Simulation summary

Task: estimate the DFT-r2SCAN result for ScTi2Al5 (I4/mmm).
Answer: reflectance (450 nm) 54 %, reflectance (550 nm) 56 %, reflectance (633 nm) 57 % and reflectance (650 nm) 58 %